Simulation summary

Task: estimate the PET-OMAD-S (machine-learned potential) result for KAlSe2 in I4/mcm.
Answer: arithmetic mean of the Voigt and Reuss shear moduli 17.01 GPa, E_Hill 42.01 GPa, elastic tensor component C11 45.32 GPa, elastic tensor component C12 13.63 GPa, elastic tensor component C13 9.53 GPa and elastic tensor component C33 89.43 GPa

Task: estimate the hybrid DFT (HSE06) result for L12 Pt3In (+1.6% biaxial strain in the (111) plane).
Answer: lowest zone-centre optic mode frequency (negative when imaginary) 95.61 cm^-1

Task: estimate the SCAN+rVV10 result for ZrRuAl2 in F-43m.
Answer: reciprocal of the direction-averaged inverse hole effective mass 0.416 mₑ

Q: What does DFT (LDA) give for CuGaTeS in Cc?
A: The bulk modulus B0 is 74 GPa.

Task: estimate the MACE-MPA-0 (machine-learned potential) result for TiNbAu in P4/nmm (+0.8% uniaxial strain along [100]).
Answer: cell volume per atom 17.5 A^3/atom

Task: estimate the DFT (r2SCAN) result for BiS2 in C2/c.
Answer: avg. 1NN shell distance (S site) 2.698 Å

Task: estimate the r2SCAN+SOC result for HfZrAg2 in P4mm.
Answer: density of electronic states g(E) within roughly 0.2 eV on either side of the Fermi level 0.528 states/eV per atom and Fermi-surface average of vF 4.670 10⁵ m/s

Q: What does r2SCAN+SOC give for MgZn2Ir in Fm-3m?
A: The density of electronic states g(E) within roughly 0.2 eV on either side of the Fermi level is 0.363 states/eV per atom and the Fermi-surface average of vF is 8.111 10⁵ m/s.